DFT results

| crystal | space group | functional | energy distance to the opposite-spin VBM [eV] |
|---|---|---|---|
| NaBa$_4$F$_{10}$ (sodium barium fluoride) | C2/m, no. 12 | DFT-r2SCAN | 0.00 |